DFT results

Q: What does MACE-MPA-0 (machine-learned potential) give for Al3 B2 P3 Sb2 (R3m, #160)?
A: The isotropic shear modulus μ (Hill approximation) is 33.62 GPa, the Young's modulus (Voigt–Reuss–Hill average) is 89.84 GPa, the single-crystal elastic constant C11 is 132.0 GPa, the single-crystal elastic constant C12 is 62.72 GPa, the single-crystal elastic constant C13 is 67.71 GPa and the single-crystal elastic constant C33 is 169.0 GPa.

Task: estimate the MACE-MPA-0 (machine-learned potential) result for Pt4GeSi (P4/mmm).
Answer: isotropic shear modulus μ (Hill approximation) 31.80 GPa, Young's modulus (Voigt–Reuss–Hill average) 89.72 GPa, single-crystal elastic constant C11 238.4 GPa, single-crystal elastic constant C12 173.8 GPa, single-crystal elastic constant C13 168.3 GPa and single-crystal elastic constant C33 156.5 GPa